Crystal & Case & Method & Remark & Result \\
\hline
an isolated pair of neutral C and I atoms & lowest electronic state found, the interaction energy over the bare nuclei's repulsion & scalar-relativistic r2SCAN & not checked against measurements; the basis may hold a barely bound electron too tightly & φ(r = 0.15 Å) 0.341 \\
S + Rh system (two neutral atoms in free space) & lowest electronic state found, the interaction energy over the bare nuclei's repulsion & scalar-relativistic r2SCAN & not checked against measurements & φ(r = 2 Å) -0.000748 \\
Ne + Xe system (two neutral atoms in free space) & lowest electronic state found, the interaction energy over the bare nuclei's repulsion & scalar-relativistic r2SCAN & this method missed its lab check on noble gases' repulsion below 80 eV & φ(r = 3 Å) 2.8e-05; φ(r = 3.25 Å) 7.13e-06 \\
Zn + Sb system (two neutral atoms in free space) & lowest electronic state found, the interaction energy over the bare nuclei's repulsion & scalar-relativistic r2SCAN & not checked against measurements & φ(r = 0.7 Å) 0.0228; φ(r = 0.8 Å) 0.0160; φ(r = 0.9 Å) 0.0112; φ(r = 1 Å) 0.00762; φ(r = 1.1 Å) 0.00522; φ(r = 1.2 Å) 0.00361 \\
B + Ca system (two neutral atoms in free space) & lowest electronic state found, the interaction energy over the bare nuclei's repulsion & scalar-relativistic r2SCAN & not checked against measurements & φ(r = 1.4 Å) 0.00485; φ(r = 1.5 Å) 0.00348; φ(r = 1.6 Å) 0.00237; φ(r = 1.8 Å) 8.33e-05; φ(r = 2 Å) -0.00152; φ(r = 2.2 Å) -0.00234 \\
Na + Sc system (two neutral atoms in free space) & lowest electronic state found, the interaction energy over the bare nuclei's repulsion & scalar-relativistic r2SCAN & not checked against measurements & φ(r = 0.125 Å) 0.430; φ(r = 0.15 Å) 0.377; φ(r = 0.2 Å) 0.289; φ(r = 0.25 Å) 0.226; φ(r = 0.3 Å) 0.182; φ(r = 0.35 Å) 0.152 \\
Na + Sb system (two neutral atoms in free space) & lowest electronic state found, the interaction energy over the bare nuclei's repulsion & scalar-relativistic r2SCAN & not checked against measurements & φ(r = 1.1 Å) 0.00856; φ(r = 1.2 Å) 0.00614; φ(r = 1.3 Å) 0.00449; φ(r = 1.4 Å) 0.00336; φ(r = 1.5 Å) 0.00255; φ(r = 1.6 Å) 0.00196 \\
C + Xe system (two neutral atoms in free space) & lowest electronic state found, the interaction energy over the bare nuclei's repulsion & scalar-relativistic r2SCAN & not checked against measurements & φ(r = 0.15 Å) 0.340; φ(r = 0.2 Å) 0.263; φ(r = 0.25 Å) 0.204; φ(r = 0.3 Å) 0.161; φ(r = 0.35 Å) 0.131; φ(r = 0.4 Å) 0.109 \\
an isolated pair of neutral F and Rb atoms & lowest electronic state found, the interaction energy over the bare nuclei's repulsion & scalar-relativistic r2SCAN & not checked against measurements & φ(r = 1 Å) 0.0104; φ(r = 1.1 Å) 0.00703; φ(r = 1.2 Å) 0.00475; φ(r = 1.3 Å) 0.00310; φ(r = 1.4 Å) 0.00181; φ(r = 1.5 Å) 0.000766 \\
Ru + Cs system (two neutral atoms in free space) & lowest electronic state found, the interaction energy over the bare nuclei's repulsion & scalar-relativistic r2SCAN & not checked against measurements & φ(r = 2.4 Å) -5.26e-05 \\
Cu + Cs system (two neutral atoms in free space) & lowest electronic state found, the interaction energy over the bare nuclei's repulsion & scalar-relativistic r2SCAN & not checked against measurements; the basis may hold a barely bound electron too tightly & φ(r = 0.4 Å) 0.0787 \\
system of two uncharged Be atoms in free space & lowest electronic state found, the interaction energy over the bare nuclei's repulsion & scalar-relativistic r2SCAN & not checked against measurements & φ(r = 2 Å) -0.00286; φ(r = 2.2 Å) -0.00503 \\
Ne + Hf system (two neutral atoms in free space) & lowest electronic state found, the interaction energy over the bare nuclei's repulsion & scalar-relativistic r2SCAN & not checked against measurements & φ(r = 0.6 Å) 0.0330; φ(r = 0.7 Å) 0.0218 \\
an isolated pair of neutral K and La atoms & lowest electronic state found, the interaction energy over the bare nuclei's repulsion & scalar-relativistic r2SCAN & not checked against measurements & φ(r = 0.6 Å) 0.0392; φ(r = 0.7 Å) 0.0274; φ(r = 0.8 Å) 0.0201; φ(r = 0.9 Å) 0.0152 \\
an isolated pair of neutral Ne and S atoms & lowest electronic state found, the interaction energy over the bare nuclei's repulsion & scalar-relativistic r2SCAN & not checked against measurements & φ(r = 0.1 Å) 0.514; φ(r = 0.125 Å) 0.451; φ(r = 0.15 Å) 0.399; φ(r = 0.2 Å) 0.315; φ(r = 0.25 Å) 0.248; φ(r = 0.3 Å) 0.198 \\
P + I system (two neutral atoms in free space) & lowest electronic state found, the interaction energy over the bare nuclei's repulsion & scalar-relativistic r2SCAN & not checked against measurements & φ(r = 0.25 Å) 0.183; φ(r = 0.3 Å) 0.147; φ(r = 0.35 Å) 0.117; φ(r = 0.4 Å) 0.0942; φ(r = 0.45 Å) 0.0769; φ(r = 0.5 Å) 0.0639 \\
an isolated pair of neutral Co and Ni atoms & lowest electronic state found, the interaction energy over the bare nuclei's repulsion & scalar-relativistic r2SCAN & not checked against measurements; r2SCAN's free Co atom has a configuration that isn't the lowest in CCSD(T) & φ(r = 0.8 Å) 0.0145; φ(r = 0.9 Å) 0.00974; φ(r = 1 Å) 0.00639; φ(r = 1.1 Å) 0.00407; φ(r = 1.2 Å) 0.00257; φ(r = 1.3 Å) 0.00159 \\
W + Tl system (two neutral atoms in free space) & lowest electronic state found, the interaction energy over the bare nuclei's repulsion & scalar-relativistic r2SCAN & not checked against measurements & φ(r = 0.45 Å) 0.0411; φ(r = 0.5 Å) 0.0318; φ(r = 0.6 Å) 0.0196; φ(r = 0.7 Å) 0.0127; φ(r = 0.8 Å) 0.00843; φ(r = 0.9 Å) 0.00570 \\
O + In system (two neutral atoms in free space) & lowest electronic state found, the interaction energy over the bare nuclei's repulsion & scalar-relativistic r2SCAN & not checked against measurements & φ(r = 0.5 Å) 0.0709; φ(r = 0.6 Å) 0.0472; φ(r = 0.7 Å) 0.0319; φ(r = 0.8 Å) 0.0220; φ(r = 0.9 Å) 0.0153; φ(r = 1 Å) 0.0106 \\
Br + Te system (two neutral atoms in free space) & lowest electronic state found, the interaction energy over the bare nuclei's repulsion & scalar-relativistic r2SCAN & not checked against measurements & φ(r = 1.3 Å) 0.00327; φ(r = 1.4 Å) 0.00235; φ(r = 1.5 Å) 0.00165; φ(r = 1.6 Å) 0.00111; φ(r = 1.8 Å) 0.000407; φ(r = 2 Å) 3.04e-05 \\
Zr + Re system (two neutral atoms in free space) & lowest electronic state found, the interaction energy over the bare nuclei's repulsion & scalar-relativistic r2SCAN & not checked against measurements; r2SCAN's free Zr atom has a configuration that isn't the lowest in CCSD(T); lacks spin-orbit coupling, which matters here & φ(r = 1.1 Å) 0.00334; φ(r = 1.2 Å) 0.00217; φ(r = 1.3 Å) 0.00136; φ(r = 1.4 Å) 0.000805; φ(r = 1.5 Å) 0.000427; φ(r = 1.6 Å) 0.000179 \\
Ru + Xe system (two neutral atoms in free space) & lowest electronic state found, the interaction energy over the bare nuclei's repulsion & scalar-relativistic r2SCAN & not checked against measurements & φ(r = 0.8 Å) 0.0155; φ(r = 0.9 Å) 0.0111; φ(r = 1 Å) 0.00800; φ(r = 1.1 Å) 0.00574; φ(r = 1.2 Å) 0.00412; φ(r = 1.3 Å) 0.00294 \\
O + Cu system (two neutral atoms in free space) & lowest electronic state found, the interaction energy over the bare nuclei's repulsion & scalar-relativistic r2SCAN & not checked against measurements & φ(r = 0.125 Å) 0.415; φ(r = 0.15 Å) 0.359; φ(r = 0.2 Å) 0.271; φ(r = 0.25 Å) 0.210; φ(r = 0.3 Å) 0.169; φ(r = 0.35 Å) 0.137 \\
Li + Cr system (two neutral atoms in free space) & lowest electronic state found, the interaction energy over the bare nuclei's repulsion & scalar-relativistic r2SCAN & not checked against measurements & φ(r = 0.07 Å) 0.615; φ(r = 0.1 Å) 0.519; φ(r = 0.125 Å) 0.457; φ(r = 0.15 Å) 0.407; φ(r = 0.2 Å) 0.324; φ(r = 0.25 Å) 0.257 \\